Si3NbSe8 (space group Pm-3m, #221) (under an applied pressure of 4.5 GPa) was studied in RPBE, where its density of states within about 0.4 eV of the Fermi energy equals 0.534 states/eV per atom.
Within GGA-PBE, Sr2HfRuO6 (space group I4/m) is found to have a density of states within about 0.2 eV of the Fermi energy of 0.267 states/eV per atom, a spin polarization around the Fermi energy of -97.90 % and a highest spin magnetic moment among all atomic sites of 1.398 μ_B.
Within GGA-PBE, TiSiO4 (space group Cmmm, #65) (biaxial ε∥ = +0.8%, (010) plane) is found to have a lattice parameter along the a axis of 6.346 Å, a b of 6.351 Å, a c lattice constant of 2.828 Å, a density of 4.078 g/cm3, a mean nearest-neighbour (NN) spacing of 1.852 Å and a minimum distance from O to its nearest neighbors of 1.827 Å.
W3SnS7Se (space group P3m1, #156) (in the W3VS7Se lattice) was studied in rev-vdW-DF2, where its density of states within about 0.4 eV of the Fermi energy equals 0.132 states/eV per atom.
Within GGA-PBEsol, Cs3NiCl5 (space group I4/mcm) is found to have an enthalpy of formation of -1.54 eV per atom.
Within PET-OMat-S (machine-learned potential), ZrN (space group P63/mmc) (-3% biaxial strain in the (0001) plane) is found to have a total energy per atom referenced to zero strain of 37.27 meV per atom and an average in-plane stress (tensile positive) of -16.82 GPa.
Within GGA-PBE, MgZnO2 (space group P3m1) (-1.6% uniaxial strain along [11-20]) is found to have a lattice parameter along the a axis of 3.302 Å, a c lattice constant of 5.233 Å, a density of 4.135 g/cm3, a mean nearest-neighbour (NN) spacing of 1.991 Å, a minimum distance from O to its nearest neighbors of 1.979 Å and a longest O bond length in the first coordination shell of 2.007 Å.
Within GGA-PBE, Cd2HgS2Se (space group Imm2, #44) is found to have an enthalpy of formation of -0.47 eV per atom.
Within GGA-PBE, MgCd2 (space group C2/m) (+1% biaxial strain in the (001) plane) is found to have a density of states within about 0.2 eV of the Fermi energy of 0.290 states/eV per atom.
Within PBE+D3, a free-standing 2D crystal of GaS is found to have a harmonic mean of the directional hole effective masses of 2.664 m0.
Y2Mn6Fe11 (space group R-3m, #166) was studied in GGA-PBE, where its net magnetic moment μ equals 1.05 Bohr magnetons per atom.
Within GGA-PBE, Mg5ZnO6 (space group P31m) (at 20 GPa) is found to have a V/N of 10.1 Å³/atom.